Simulation summary

We ran DFT (LDA) on tetragonal CsSrH2F (space group P4/mmm) (under biaxial strain of +3% in the (001) plane) and found that its volume per atom is 21.7 Å^3/atom.
When tetragonal BaWSe4 (space group I4_1/amd) (under biaxial strain of +1% in the (001) plane) is calculated with DD-RSH-CAM, the calculated E_g is 2.29 eV.